Crystal; Space group; Case; Functional; Remark; Migration barrier at a hydrostatic volume change of -1.5% [eV]; Migration barrier at a hydrostatic volume change of +1.5% [eV]; Migration barrier at -2% biaxial strain in the (001) plane [eV]; Migration barrier at +2% biaxial strain in the (001) plane [eV]; Migration barrier at -1% strain under uniaxial stress along [100] in the most favourable orientation [eV]; Migration barrier at +1% strain under uniaxial stress along [100] in the most favourable orientation [eV]
4H-SiC; P63mc; Zn migration by the interstitial mechanism, path: the lowest for long-range travel within one plane, charge +2; DFT (r2SCAN); "a rival form or path lies close; not checked against measurements"; 1.362; 1.313; 1.139; 1.510; 1.270; 1.356